Formula	Symmetry	Case	Functional	Remark	Result
MoSi7C8	P3m1	-	r2SCAN meta-GGA	-	E_form -0.21 eV atom⁻¹
ZnSn₂O₃	P4mm	-	MACE-MPA-0 (machine-learned potential)	doubtful: it includes the strain energy of another functional's geometry	E_form -1.31 eV atom⁻¹
Ga6As3P2Sb	Cm	+3% uniaxial strain along [001], other dimensions held	HSE06 hybrid DFT	-	onset of the high-absorption region (α ≥ 10/μm) 1.855 eV; reflectivity at 589 nm 40.67 %; n at 589 nm 4.372; extinction coefficient at 589 nm 0.786; n at 193 nm 1.429; extinction coefficient at 193 nm 2.825
Au₂Pb	Fm3̄m	-	WC	-	DOS near EF (about ±0.2 eV) 0.429 states/eV per atom; Fermi velocity averaged over the Fermi surface 9.047 10⁵ m/s
PtCu₃	Pmm2	-1% [010] uniaxial strain	LDA+SOC	-	DOS near EF (about ±0.2 eV) 0.364 states/eV per atom; Fermi velocity averaged over the Fermi surface 5.614 10⁵ m/s
MnFe₅Co₂	Pmmm	-	r2SCAN meta-GGA	-	V/N 11.7 A^3/atom
Sn₄H₆Cl₁₀Ge₄	P1̄	-	r2SCAN+D3(BJ)	-	E_form -0.50 eV atom⁻¹
Cr₂S₂ClI	Pmm2	-	rev-vdW-DF2	-	lattice constant a 3.554 Å; cell parameter along the b axis 4.701 Å; lattice constant c 8.084 Å; theoretical density 4.063 g/cm3; ⟨dNN⟩ 2.436 Å